Simulation summary

| crystal | symmetry | system | theory | remark | result |
|---|---|---|---|---|---|
| LaFClI | R3m | - | PET-MAD-S 1.6+D3(BJ) (machine-learned potential) | - | frequency of the lowest Γ-point optical mode (negative values denote imaginary frequencies) 77.16 1/cm |
| monoclinic SnLiKS₂ | C2/m | - | DFT-PBEsol | - | frequency of the lowest Γ-point optical mode (negative values denote imaginary frequencies) 36.58 1/cm; average high-frequency dielectric constant 5.018; orientationally averaged refractive index in the long-wavelength limit 2.240 |
| trigonal Pd₂ZrLaSb₂ | P-3m1 | - | BEEF-vdW | doubtful: the average over energy may be far from the value at the Fermi level itself, and can even change the other way | DOS within ~0.2 eV of EF 0.553 states/eV per atom |
| Sc3S4 | I4/mmm | -0.8% biaxial strain in the (100) plane | BEEF-vdW | - | computed band gap Eg 0.00 eV |
| tetragonal CuAu₆ | P4/mmm | - | DFT-HSE06 | - | ΔHf 0.05 eV per atom |
| rhombohedral Tl₂SrO₂ | R-3m | - | vdW-DF-C09 | - | average volume per atom 20.5 Å³ per atom |
| triclinic GaAlIn₂Se₆ | P1 | - | DFT-HSE06 | - | maximum zone-centre phonon frequency ω_max of the modelled cell 406.6 1/cm; alloy formation enthalpy from the Cc parent compounds InAlSe₃ and InGaSe₃ 0.349 meV/atom |
| trigonal CuAgF₆ | P312 | - | LDA+U | doubtful: a missing or small moment may come from starting with too little spin, or none | highest spin magnetic moment among all atomic sites 0.000 Bohr magnetons |
| tetragonal CdCu₂I₄ | P-42m | - | DFT-r2SCAN | - | average volume per atom 33.4 Å³ per atom |
| tetragonal AlAg₂Zn₂ | I4/mmm | - | DFT-PBEsol | - | frequency of the lowest Γ-point optical mode (negative values denote imaginary frequencies) 60.69 1/cm; e-ph resistivity at 300 K (I ∥ ab) 5.043 uOhm cm; 300 K lattice-scattering resistivity along c 6.370 uOhm cm; λep 0.385; 300 K electron mean free path 16.74 nm |
| Zn3Ga3SbAs2S3 | Cm | - | PET-OMat-S (machine-learned potential) | - | incompressibility 57 GPa |
| tetragonal Ga₃CdCa | I-4m2 | - | DFT-HSE06 | - | frequency of the lowest Γ-point optical mode (negative values denote imaginary frequencies) 61.08 1/cm |